First-principles data

P63/mmc Ti2AlN(0001) on Fd-3m Si(111)
functional: r2SCAN+rVV10
remark: this method failed a lab check: work of separation
work of interfacial separation: 4.07 J m⁻²

Fm-3m CdF2(111) on P63/mmc MoS2(0001)
functional: r2SCAN+rVV10
work of interfacial separation: 0.314 J m⁻²
shortest film–substrate distance: 2.92 Å
interface dipole Δ: 0.331 eV

ScSi/BP(110) Schottky contact
functional: r2SCAN with HSE06 band edges
remark: this method failed a lab check: a barrier's change between two contacts on one III–V crystal; this method failed a lab check: a barrier's change between two nitrides or other such compounds on Si or Ge
n-type Schottky barrier height: 1.35 eV
p-type Schottky barrier height: 0.597 eV

Ga₃Nb₆N₂ [P-31m]
functional: r2SCAN
incompressibility: 183 GPa

GaS(0001) [P6₃/mmc]/MnPS₃(001) [C2/m] interface
functional: r2SCAN+rVV10
work of interfacial separation: 0.274 J m⁻²
shortest film–substrate distance: 3.75 Å
interface dipole Δ: 0.0337 eV

SrMg₂As₂(10-11) [P-3m1] grown on CaMg₂As₂(10-11) [P-3m1]
functional: r2SCAN+rVV10 with HSE06 band edges
band offset VBM(SrMg₂As₂) − VBM(CaMg₂As₂): -0.0829 eV
band offset CBM(SrMg₂As₂) − CBM(CaMg₂As₂): -0.0673 eV

SrTiO₃(100) [Pm-3m] covered by LuS(100) [Fm-3m]
functional: r2SCAN+rVV10 with HSE06 band edges
remark: this method failed a lab check: a barrier's change between two metals on one substrate
n-type Schottky barrier height: 0.0345 eV
p-type Schottky barrier height: 3.30 eV

Fm-3m Ca(111) on P63/mmc Hf2S(0001), fit 2
functional: r2SCAN+rVV10
work of interfacial separation: 2.87 J m⁻²
shortest film–substrate distance: 2.60 Å
V_CPD: -2.86 eV